{"formula": "scission of surface-bound CCHCO into surface-bound CHC and CO on Ru(0001)", "xc": "harmonic transition-state theory on rev-vdW-DF2", "remark": "this method missed its lab check on barriers", "base-10 logarithm of the forward reaction rate constant in s⁻¹ at 200 °C": 4.8, "base-10 logarithm of the forward reaction rate constant in s⁻¹ at 300 °C": 6.4, "base-10 logarithm of the forward reaction rate constant in s⁻¹ at 400 °C": 7.6, "log10(k_rev/s⁻¹) at 300 °C, per site at unit coverages": -0.2}
{"formula": "SiH2Br2* → SiH2Br* + Br* on the Si-terminated tetragonal WSi2(112) surface", "xc": "harmonic transition-state theory on rev-vdW-DF2", "remark": "this method missed its lab check on barriers", "base-10 logarithm of the forward reaction rate constant in s⁻¹ at 200 °C": 10.6, "base-10 logarithm of the forward reaction rate constant in s⁻¹ at 300 °C": 10.8, "base-10 logarithm of the forward reaction rate constant in s⁻¹ at 400 °C": 11.0, "log10(k_rev/s⁻¹) at 300 °C, per site at unit coverages": -1.2, "reactive sticking coefficient at 300 °C (log10)": -1.8}
{"formula": "elementary step CoH(PF3)4* → Co(PF3)4* + H* at the Al/Co-terminated (110) surface of CoAl", "xc": "harmonic transition-state theory on RPBE//rev-vdW-DF2", "remark": "the reactant is unbound in this method, so this means little", "base-10 logarithm of the forward reaction rate constant in s⁻¹ at 200 °C": 5.6, "base-10 logarithm of the forward reaction rate constant in s⁻¹ at 300 °C": 7.0, "base-10 logarithm of the forward reaction rate constant in s⁻¹ at 400 °C": 7.9}
{"formula": "the reaction MoO2F2* → MoOF2* + O* on Mo(110) precovered with 10.7 H per nm²", "case": "1.12 nm² cell", "xc": "harmonic transition-state theory on r2SCAN+rVV10//rev-vdW-DF2", "remark": "the same calculation in rev-vdW-DF2 missed its lab check on clean surfaces' barriers; only an estimate, as no saddle converged; may be too fast, as any rise to the separated fragments isn't counted", "base-10 logarithm of the forward reaction rate constant in s⁻¹ at 200 °C": 8.7, "base-10 logarithm of the forward reaction rate constant in s⁻¹ at 300 °C": 9.5, "base-10 logarithm of the forward reaction rate constant in s⁻¹ at 400 °C": 10.0, "log10 of the reactive sticking coefficient at 300 °C, neglecting site blocking by the layer": 0.0}